First-principles data

Compound & Space group & System & Theory & Remark & Result \\
\hline
dinickel silicide (Ni$_{2}$Si) & Pnma, No. 62 & - & RPBE & not checked against measurements & Schottky defect formation energy per formula unit (defects far apart) 2.46 eV; antisite pair formation energy (defects far apart) 3.05 eV; Ni Frenkel pair formation energy (defects far apart) 3.80 eV; Si Frenkel pair formation energy (defects far apart) 5.11 eV \\
palladium monosilicide (PdSi) & Pnma, No. 62 & - & GGA-PBEsol & not checked against measurements & Schottky defect formation energy per formula unit (defects far apart) 1.90 eV; antisite pair formation energy (defects far apart) 3.25 eV; Pd Frenkel pair formation energy (defects far apart) 2.98 eV; Si Frenkel pair formation energy (defects far apart) 4.18 eV \\
Re$_{2}$Al & I4/mmm, No. 139 & - & RPBE & not checked against measurements & Schottky defect formation energy per formula unit (defects far apart) 7.48 eV; antisite pair formation energy (defects far apart) 2.65 eV; Re Frenkel pair formation energy (defects far apart) 10.07 eV; Al Frenkel pair formation energy (defects far apart) 9.67 eV \\
NbSi2 & P6222 & - & r²SCAN & not checked against measurements & Schottky defect formation energy per formula unit (defects far apart) 7.23 eV; antisite pair formation energy (defects far apart) 6.88 eV; Nb Frenkel pair formation energy (defects far apart) 8.28 eV; Si Frenkel pair formation energy (defects far apart) 5.57 eV \\
CuAl & C2/m, No. 12 & unit cell angle β = 125° & r²SCAN & not checked against measurements & Schottky defect formation energy per formula unit (defects far apart) 1.41 eV; antisite pair formation energy (defects far apart) 0.89 eV; Cu Frenkel pair formation energy (defects far apart) 0.93 eV; Al Frenkel pair formation energy (defects far apart) 2.55 eV \\
LuSi & Cmcm & - & GGA-PBEsol & not checked against measurements & Schottky defect formation energy per formula unit (defects far apart) 4.52 eV; antisite pair formation energy (defects far apart) 7.10 eV; Lu Frenkel pair formation energy (defects far apart) 8.69 eV; Si Frenkel pair formation energy (defects far apart) 5.38 eV \\
OsAl & Pm$\bar{3}$m, No. 221 & - & RPBE & not checked against measurements; uses lower magnetic states in which it wasn't relaxed & Schottky defect formation energy per formula unit (defects far apart) 4.51 eV; antisite pair formation energy (defects far apart) 2.05 eV; Os Frenkel pair formation energy (defects far apart) 7.10 eV; Al Frenkel pair formation energy (defects far apart) 8.69 eV \\